DFT results

intergranular diffusion of phosphorus along the Σ3(112)[1-10] symmetrical tilt boundary of bcc molybdenum was studied in RPBE (remark: the same calculation in r2SCAN missed its lab check), where its migration barrier of the P_Mo–V_Mo complex in the [1-10] direction equals 1.43 eV, its migration barrier of the P_Mo–V_Mo complex in the [11-1] direction equals 1.37 eV, its migration energy of the P interstitial or interstitialcy along [1-10] equals 1.22 eV and its migration energy of the P interstitial or interstitialcy along [11-1] equals 1.45 eV.